HISS gives a Si dangling bond (backed by three C) with added Br near the interface of nitrided SiO2 on the polar faces of 4H-SiC (0.7 Å into 4H-SiC from interface 1, Si face (0001) of 4H-SiC against nitrided SiO₂) (remark: one site in one model; the site was built around H, so may be tight; a lower structure may be missing; its depth differs with its charge; not checked against measurements) an energy required to remove the Br atom to a free neutral atom at fixed defect charge 0 of 3.31 eV, a binding energy with respect to free atomic bromine (positive when bound) for E_F at the valence band edge of 4H-SiC of 1.50 eV, a binding energy relative to an isolated Br atom with the Fermi level at midgap of 4H-SiC (positive = bound) of 3.31 eV and a binding energy with respect to free atomic bromine for a Fermi level at the 4H-SiC conduction-band edge (positive means favourable) of 2.95 eV.